Computed values

Q: What does HSE06 ΔSCF on r²SCAN+rVV10 geometries give for a surface Zr atom (bonded to 6 O, and to Cl of the adsorbate; 1.7 Å below the adsorbate-free surface's top heavy atom) beside reacted Cl2 (split into Cl (on Zr) and ClHO (with OH from the slab, on Zr)) on hydroxylated m-ZrO2(-111) at a bridging OH coverage of 4.5 nm⁻² (θ = 0.75 nm⁻²) (remark: its lab check passed, but had no case like this; its calibration, in a metal, may not carry over; other products may be lower; less sure for a transition metal in a compound)?
A: The core-level Zr 3d5/2 binding energy (from the vacuum level of the adsorbate-free surface, calibrated to one measured line) is 186.17 eV.